Simulation summary

amorphous ternary oxide containing indium and gallium in a mole ratio of 2 to 1, O atom (of those within 4 Å) whose 1s level changes most at an O vacancy holding two H (charge 0) by r2SCAN meta-GGA (remark: such values missed their lab check; a learned potential made the glass; some sites aren't minima in HSE06; some sites include a lasting rearrangement of the glass) -> size of the quadrupole coupling C_Q of ¹⁷O (mean over 8 sites) 3.54 MHz, size of the quadrupole coupling C_Q of ¹⁷O (lowest of 8 sites) 1.59 MHz, size of the quadrupole coupling C_Q of ¹⁷O (highest of 8 sites) 5.56 MHz, scatter (1σ) of the size of the quadrupole coupling C_Q of ¹⁷O (over 8 sites) 1.46 MHz
(100)-oriented Si slab with a 2×1 reconstruction and every dimer atom singly terminated by F, one impact of a neutral 50 eV Ar atom, 75° off-normal incidence, trajectory 1.24 Å from F sitting 1.5 Å above the top and 0.74 Å from F sitting 1.5 Å above the top, 0 K substrate, depths referenced to the uppermost host atom, positive downward, negative above it by r2SCAN molecular dynamics (remark: one trajectory, not a mean) -> kinetic energy of the projectile (at 98.2 fs) 42.53 eV
bare (0001)-oriented Ru, band of the antisymmetric deformation of CH3 bonded to Ru and Si (mixed with the antisymmetric deformation of CH3 bonded to Si; the higher in wavenumber of 2 such; 2 modes per cell) at the reacting site before the step SiMe3* → SiMe2* + Me* (earlier: SiMe3(NMe2) dissociates at its bond to NMe2), 1.0 nm² surface cell by r2SCAN+rVV10 (remark: such values missed their lab check in r2SCAN+rVV10) -> harmonic wavenumber (intensity-weighted mean) 1432 cm-1, harmonic wavenumber with D in place of H 1037 cm-1
acetic acid adsorbed on zinc-blende ZnS(110), with one H2S for each top Zn, a third of them split into SH and H, coverage 0.82 × 10¹⁴ cm⁻², molecular state by rev-vdW-DF2//r2SCAN+rVV10 (remark: not checked against measurements) -> adsorption energy (negative if bound) -0.62 eV
AlN(10-10), with one F on each top Al and one H on each top N, surface Al atom (bonded to 3 N, and to Cl of the adsorbate; 1.5 Å below the adsorbate-free surface's top heavy atom) beside reacted BCl3 (split into BCl2F (with F from the slab, with no bond to the surface) and Cl (on Al)), coverage 1.08 per nm² by HSE06 ΔSCF on r2SCAN+rVV10 geometries (remark: its lab check passed, but had no case like this; its calibration, in a metal, may not carry over; other products may be lower) -> core-level Al 2p3/2 binding energy (from the vacuum level of the adsorbate-free surface, calibrated to one measured line) 80.34 eV
hydroxylated wurtzite ZnO(0001) surface with 5.6 OH per nm² in bridge sites, Cl atom (bonded to O and Zn of the surface; accepting an H bond from O) of reacted Cl2 (split into Cl (on Zn) and Cl (on O and Zn)), adsorption density 0.92 nm⁻² by r2SCAN on r2SCAN+rVV10 geometries (remark: the slab has an unscreened polarization field; other products may be lower; less sure, as electrons probably drifted into a level that the hole pulls down) -> Bader charge of Cl (with the core hole, counting its charge) 0.46 e, adsorbate's gain of Bader electrons with the core hole (which overstates the charge transfer) 0.56
H-saturated Ge(100)-(2×1) dimer surface, one H per dimer atom, reaction Ge-H* + TiCl4 → Ge-Cl* + TiHCl3 (ligand's swap with surface hydrogen), 1.28 nm² supercell by transition-state theory on HSE06-D3(BJ)//r2SCAN+rVV10 (remark: not checked against measurements; the products lie above the transition state) -> log10 of the rate of crossing the barrier in s⁻¹ (from the gas at 1 Torr, per free site, 100 °C) -5.3, log10 of the rate of crossing the barrier in s⁻¹ (from the gas at 1 Torr, per free site, 200 °C) -3.9, log10 of the rate of crossing the barrier in s⁻¹ (from the gas at 1 Torr, per free site, 300 °C) -3.0, log10 of the rate of crossing the barrier in s⁻¹ (from the gas at 1 Torr, per free site, 400 °C) -2.3, log10 of the rate constant of crossing the barrier in s⁻¹ (from the adsorbed state, 100 °C) -2.0, log10 of the rate constant of crossing the barrier in s⁻¹ (from the adsorbed state, 200 °C) 1.0
α-cristobalite SiO2(101) with 4.9 single silanols per nm², reaction O-Ni(acac)* + HCOOH → O-Ni(O2CH)* + Hacac (co-reactant's ligand exchange; following O-H* + Ni(acac)2 → O-Ni(acac)* + Hacac; the grafted Ni is bonded to one O and one OH of the surface), 1.63 nm² cell by HSE06-D3(BJ)//r2SCAN+rVV10 (remark: r2SCAN+rVV10 missed its lab check on barriers) -> activation barrier (from the adsorbed state) 0.99 eV, transition-state energy (relative to the separated reactants) -0.17 eV, reverse barrier (from the adsorbed products) 0.05 eV, overall barrier (largest rise from any state to a later one, desorption included) 1.94 eV
ferroelectric orthorhombic hafnia, complex formed by a hydrogen interstitial and a substitutional tantalum impurity at the hafnium site, charge -1, C1 symmetry, local vibrational mode: the 2nd highest of 3 by HSE06 at r2SCAN's lattice -> harmonic wavenumber 1477 cm-1
ordered Hf₀.₅Zr₀.₅O₂ [P2₁], substitutional calcium impurity at the zirconium site, ordered alloy by DD-RSH-CAM (remark: a further charge may be stable) -> highest stable charge 0.00 e, lowest stable charge -2 e
V_Si near the Si₃N₄/Si(111) interface, 3.7 Å from interface 1 into the Si, bonded to 4 Si atoms by HSE06 hybrid DFT (remark: one site in one model; shallow levels aren't counted; the defect moves or rebonds away from this site) -> stable charge with the Fermi level at the VBM of Si 0.00 e, stable charge with the Fermi level at the CBM of Si -1 e
V_As near the interface of coherently strained Al₀.₂₅Ga₀.₇₅As on GaAs(001), distance from interface 1 into GaAs = 0.7 Å, 4 bonds to Ga by HSE06 hybrid DFT (remark: one site in one model; this method missed its lab check) -> isotropic Ga-69 hyperfine coupling of the atom with the most spin (charge state +2) 227.1 MHz
cubic diamond (Fd-3m) with 1.56% substitution of C by Tl (dopant density 2.8×10²¹ cm⁻³), neutral dopants in a periodic supercell, undoped r2SCAN lattice parameters, without SOC by LAK on r2SCAN geometries (remark: not checked against measurements) -> magnetic moment per dopant 1 μB, magnetic moment on Tl 0.18 μB, magnetic moment on Tl's neighbors 0.38 μB
substitutional N on the O site plus added F near the a-SiO₂/a-InGaZnO₄ heterointerface (interface model 2), at a depth of 1.5 Å in amorphous InGaZnO₄ from interface 1 by HISS (remark: one site in one model; the defect moves or rebonds away from this site; an unsure charge correction; its depth differs with its charge; not checked against measurements) -> binding energy (positive if bound) relative to a free F atom (charge +3 before and after) 4.31 eV
TiCl₃* on Si/Ti-terminated Ti₅Si₃(0001) by RPBE//rev-vdW-DF2 (remark: the same calculation in rev-vdW-DF2 missed its lab check; the program warned about an electronic state) -> adsorption energy (negative if bound) -2.93 eV, formation energy (against Ti(s), HCl(g) and H2(g)) -5.76 eV
the aqueous equilibrium [TaO(OH)3(H2O)2] + C6H15NO3 ⇌ [Ta(C6H12NO3)(OH)2] + 4 H2O, ligand, in any protonation state: triethanolamine by r2SCAN-D4/SMD//B3LYP-D4 with no outer waters (remark: not checked against measurements, and ωB97M-V/SMD's mean absolute error on binding constants is 9.3 log units) -> log10 of the equilibrium constant at 25 °C 14.4
reaction Ta(NH3)Cp2* → Ta(NH3)(Cp)* + (Cp)* on N-terminated ε-TaN(10-11) by optB88-vdW//rev-vdW-DF2 (remark: the same calculation in rev-vdW-DF2 missed its lab check; a much lower path may exist; an earlier saddle may be higher; only an estimate, as no saddle converged) -> activation barrier from the adsorbed reactant 0.96 eV
amorphous SiBCN with 8% H (modelled as Si28B24N54C8H10), reaction Si-N + HBr → Si-Br + H-N of one molecule with one Si-N bond, at one 1.76 Å bond picked for a low transition state, with the attacked Si bonded to 4 N, and the leaving N to 1 H and 2 Si at angles of 123° and 123° to the bond, in the product by r2SCAN+rVV10 (remark: the glass is a bond-switching model; the molecule splits at another bond first; the attacked bond doesn't fully break) -> Bader charge of the attacked Si 2.92 e, Bader charge of the leaving N -1.65 e, Bader charge of the molecule's Br -0.68 e, Bader charge of the transferred H 0.45 e
AlClF2 adsorbed on Al/Ru-terminated RuAl(110) by r2SCAN+rVV10//rev-vdW-DF2 (remark: the same calculation in rev-vdW-DF2 missed its lab check; some starts fell apart, so it may be short-lived; the slab's lower magnetic state isn't used) -> adsorption energy (negative if bound) -2.27 eV, formation energy (against Al(s), HCl(g), HF(g) and H2(g)) -5.85 eV
H_i defect in amorphous Sn-Zn oxide, cation ratio Sn:Zn = 1:2, 154-atom supercell, sample 2, EF at the CBM, referenced to ½H₂ by r2SCAN meta-GGA (remark: a learned potential made the glass; not checked against measurements) -> formation energy at the most stable site (charge -1, counting only the hydride at -1) 0.36 eV, formation energy at the most stable site (charge -1, as a hydroxyl beside two trapped electrons) -0.38 eV
gas-phase dissociation B(iPr)3⁺ → B(iPr)2 + iPr⁺ by ωB97M-V//ωB97X-D3(BJ) (remark: not checked against measurements) -> dissociation energy at 0 K 2.80 eV
Cu (copper) [Fm3̄m], I randomly substituted for Cu, concentration of 2.9 per 100 host sites, no thermal vibrations, isotropic average by PBEsol + Kubo-Greenwood -> residual resistivity 21.6 μΩ cm, residual resistivity per defect concentration 7.5 μΩ cm per % of sites
O vacancy near the interface of SiO₂ on the polar faces of 4H-SiC, 3.1 Å into the amorphous SiO2 from interface 1, the Si face, (0001), of 4H-SiC against SiO2, total charge 0, reaction: Si-Si + a free H atom → Si• + H-Si, or a bridge of H by RPBE (remark: one path at one site in one model; not checked against measurements) -> reverse barrier 1.72 eV
otherwise H-covered cubic SiC(001)-2×1 (3C polytype), reaction H2O(g) → OH* + H* (dissociative adsorption) at the two atoms of one dimer (bare Si and bare Si), 1.52 nm² supercell by RPBE//r2SCAN+rVV10 (remark: not checked against measurements) -> adsorption energy before reaction (negative if bound) -0.64 eV, reaction energy (from the separated reactants to the product) -3.16 eV
amorphous ternary oxide containing indium and zinc in a mole ratio of 1 to 3, Zn atom (bonded to 4 O; 2.93 Å from the defect) at an O vacancy holding one H (charge -1; as H on metal; the missing O was bonded to 3 In and 1 Zn; nearest metals In at 1.6 Å, In at 2.0 Å, Zn at 2.3 Å, In at 2.7 Å and In at 3.6 Å) by HSE06 on r2SCAN geometries (remark: such values missed their lab check; a learned potential made the glass; it may ionize in a larger cell; metals trap two of the electrons, and in HSE06 such forms are almost never as stable as charge +1) -> quadrupole coupling C_Q of ⁶⁷Zn -23.7 MHz
clean GaAs(110), reaction Ga(CH3)3(g) → Ga(CH3)2* + CH3* (dissociative adsorption; Ga(CH3)2 goes to the As atom and CH3 to the Ga atom) at two top atoms that face each other across a trough (bare Ga and bare As), 1.35 nm² cell by rev-vdW-DF2//r2SCAN+rVV10 (remark: not checked against measurements) -> reaction energy (from the separated reactants to the product) -0.87 eV
Pb2ZrTiO6 [R3m], Pt on Zr's site by r2SCAN meta-GGA (remark: this charge state isn't settled) -> distance from the Pt atom to its nearest neighbour, O (charge +5) 1.92 Å, displacement of the Pt atom from the lattice site (charge +5) 0.24 Å
the aqueous cleavage of the Si-Si bond of SiH(OH)2-SiH3 (a cluster model of silicon) by NH2O⁻, 3 further explicit waters, etchant at 1 mol/L, associative path by B3LYP-D4/C-PCM (remark: this method missed its lab check) -> Gibbs energy rise at 25 °C (between the two points that set ωB97M-V's barrier) 45.7 kJ/mol
RuO₂ (ruthenium(IV) oxide) [P4₂/mnm], rutile structure, shear on the (001) plane in the [010] direction, remaining stresses relaxed to zero by r2SCAN meta-GGA -> true shear stress (at 1.4% shear strain) 1.72 GPa, true shear stress (at 3.5% shear strain) 4.31 GPa, true shear stress (at 7% shear strain) 8.61 GPa, true shear stress (at 10.5% shear strain) 12.9 GPa, true shear stress (at 14% shear strain) 17.1 GPa, true shear stress (at 17.5% shear strain) 21.2 GPa
Y₂O₃ (yttria) [Ia3̄], cubic bixbyite, relaxed uniaxial tension in the [100] direction by r2SCAN meta-GGA (remark: this method missed its lab check; in r2SCAN an instability sets in before the peak) -> ideal tensile strength (first peak of the true stress) 38.4 GPa, ratio of the ideal strength to the Young's modulus 0.260
B1 lead(II) sulfide, substitutional germanium impurity at the lead site by DD-RSH-CAM (remark: this method missed its lab check) -> only stable charge 0.00 e
TiSi (titanium monosilicide) [Pnma], substitutional osmium impurity at the silicon site by RPBE on r2SCAN geometries (remark: not checked against measurements) -> solution energy (against bulk Os and bulk Si) 1.63 eV